| compound | space group | system | method | remark | result |
|---|---|---|---|---|---|
| the reaction CCHCHCO* → CCHCHC* + O* on Rh(111) precovered with 6.0 O per nm² | - | 1.01 nm² cell | optB88-vdW//rev-vdW-DF2 | not checked against measurements; the layer rearranges into a higher form than its reference, and a lower one may exist | ΔE of reaction with adsorbates at infinite separation 0.67 eV |
| rutile-phase TiO2 containing 2 Sc in place of Ti and 1 vacant O site per 8 formula units | - | lowest-energy configuration found, (110) film coherently strained to MoO2, space group Cm, ideal rutile axes with a ≤ b, single domain at 0 K and constant strain | r2SCAN+rVV10 with PBEsol's Born charges and ε∞ | this method missed its lab check; for one orientation of the dopants; undoped rutile TiO2 comes out much too soft | effective out-of-plane k value over ±1 MV/cm 10.4; out-of-plane induced polarization at 1 MV/cm (stiffer sense) 0.83 μC cm⁻²; energy density ∫E dP on charging to 1 MV/cm in the stiffer of the two out-of-plane directions 0.41 J/cm³ |
| gas-phase reaction Si(CH3)3(NHSi(CH3)3) + SiF(OSiH3)3 → SiF(CH3)3 + Si(CH3)3(NHSi(OSiH3)3) | - | second reactant: a molecular model of a fluoride; surface modeled: silica | ωB97M-V//ωB97X-D3(BJ) | not checked against measurements | heat of reaction ΔH at 298 K -21.8 kJ mol⁻¹; reaction free energy ΔG at 100 °C and 1 bar -18.5 kJ mol⁻¹; reaction free energy ΔG at 200 °C and 1 bar -17.5 kJ mol⁻¹; reaction free energy ΔG at 300 °C and 1 bar -16.4 kJ mol⁻¹; reaction free energy ΔG at 400 °C and 1 bar -15.3 kJ mol⁻¹ |
| amorphous SiO2 with 4.1 F per nm² | - | etch step (*O)2SiF2 + FNO(g) → (*O)SiF3 + *ONO (FNO breaking the Si-O back bond), at the Si that starts bonded to F at 1.56, F at 1.58, O at 1.60 and O at 1.61 Å, whose 1.61 Å bond breaks, 1.45 nm² cell | rev-vdW-DF2//r2SCAN+rVV10 | not checked against measurements; one patch of a glass that a learned potential made; one site of one small amorphous model; the surface is metastable, as it has a lower form | adsorption energy ΔE_ads of the unreacted species (more negative = more strongly bound) -0.29 eV; product energy relative to the separated reactants -0.06 eV; reaction energy from separated reactants to product at the most favorable site found -0.14 eV |
| hydrogenated amorphous silicon nitride (SiN:H) with 20% H (modelled as Si44N62H26) | - | one H2O molecule, at one cell's bottleneck, in a ring of 9 Si and 9 N atoms, centred 1.7 Å from the nearest atom of the undisturbed glass, closest contact H to H 1.36 Å | transition-state theory on r2SCAN+rVV10 | not checked against measurements; the glass is a bond-switching model; for the intact gas, which may also react with the glass; uncertain by an order of magnitude or more; a real film may be far more permeable | log_10 of the 200 °C dilute-gas permeability through that cell, expressed in mol s⁻¹ m⁻¹ Pa⁻¹ -19.5; log_10 of the 400 °C dilute-gas permeability through that cell, expressed in mol s⁻¹ m⁻¹ Pa⁻¹ -18.5 |
| AlBr3 | P2_1/c, #14 | - | RPBE//rev-vdW-DF2 | not checked against measurements | ΔHf (from solid Al and Br₂ gas) -1.1 eV atom⁻¹ |
| corundum (Al2O3) | - | boron on the aluminum site | DFT-HSE06 | - | nearest-neighbour B–O distance, charge state 0 1.41 Å; Δr(B) from the lattice site, q = 0 0.81 Å; nearest-neighbour B–O distance, charge state -2 1.59 Å; Δr(B) from the lattice site, q = -2 1.37 Å |
| HfO4Zr | Pc, #7 | carbon on the oxygen site, polar orthorhombic phase, Hf and Zr in alternate (001) planes, charge +3, spin 1/2, on the O site with 2 Hf and 2 Zr at a mean 2.19 Å, about C1 symmetry, nucleus: O with 2 Zr at 2.12 to 2.30 Å and 2 Hf at 2.12 to 2.33 Å, 2.76 Å from the atom with the most spin | DD-PBE0 on HSE06 geometries | the sign means little, as η is near 1 | ¹⁷O NQCC 0.76 MHz |
| Si28B6P4O75 model of BPSG with three B and two P for every 14 Si | - | reaction P-O + H2O → P-OH + H-O of one molecule with one P-O bond, for one 1.56 Å bond taken as typical, with O (linking 1 P and 1 Si at 147°) displaced from the attacked P (4-fold coordinated by O) | PBE0-D3(BJ) on r2SCAN+rVV10 geometries | the glass is a bond-switching model | calculated Γ-point band gap of the cell before the molecule is introduced 7.63 eV; calculated Eg(Γ) of the cell in the reactant complex 7.62 eV; calculated Γ-point band gap of the product supercell 7.64 eV |
| gaseous SiMe3(O2CH) | - | name: (formato)trimethylsilane | ωB97M-V//ωB97X-D3(BJ) | not checked against measurements; the ion is at best metastable | electron affinity E(optimized neutral) − E(optimized anion) -0.90 eV; anion VDE 1.34 eV |
| the reaction HfCl2* → HfCl* + Cl* on Si-terminated HfSi(210) (axes b < c < a) | - | - | rev-vdW-DF2 | this method missed its lab check | Ea from the adsorbed reactant 1.35 eV |
| 3C polytype of SiC (F-43m) in which nitrogen substitutes for 1.56% of the carbon atoms (7.6×10²⁰ dopants per cm³) | - | neutral dopants arranged periodically, fixed undoped r2SCAN cell, without spin-orbit interaction | HSE06 on r2SCAN geometries | not checked against measurements | Fermi energy referenced to the CBM (RBA, dopant-free host, same electron density) 0.431 eV; density of states at the Fermi energy for a rigid-band model of the pristine host with equal electron density 2.8e+21 per eV per cm³ |
| the reaction C2H5* → C2H4* + H* on Si-terminated C54-TiSi2(111) | - | - | rev-vdW-DF2 | this method missed its lab check | Ea from the adsorbed reactant 1.36 eV |
| diamond cubic Si | Fd-3m, #227 | complex formed by substitutional gallium and a fluorine interstitial defect, charge 0, atom: Si with 1 F at 1.66 Å and 3 Si at 2.33 Å, 1.7 Å from the defect | PBEsol ΔSCF on r2SCAN geometries | such values missed their lab check; one k-point can split like atoms by about 0.3 eV; the frozen core may make Si's shifts 10 to 20% too large | ΔBE(Si 2p) vs. defect-free bulk 0.99 eV |
| one Ti adatom on freestanding perfect 1H-MoS2 monolayer with the in-plane lattice expanded by 6% biaxially | - | at the saddle point for penetration through the sheet | r2SCAN+rVV10 | the highest hop lies on one face, not in the crossing | absolute out-of-plane displacement from the sheet mid-plane 2.93 Å; electrons lost by Ti according to Bader charge analysis 1.30 e; minimum Ti–S distance 2.34 Å; minimum Ti–Mo distance 3.11 Å; deformation energy, E_def, of the 2D sheet 0.24 eV |
| gaseous BEtCl | - | name: chloro(ethyl)boron | binary-encounter-Bethe (BEB) theory on Hartree-Fock orbitals with an ωB97M-V threshold | not checked against measurements | total EI cross section (50 eV) 9.99 Å²; total EI cross section (70 eV) 10.5 Å²; total EI cross section (100 eV) 10.1 Å²; total EI cross section (200 eV) 7.90 Å²; total EI cross section (500 eV) 4.56 Å²; total EI cross section (1000 eV) 2.75 Å² |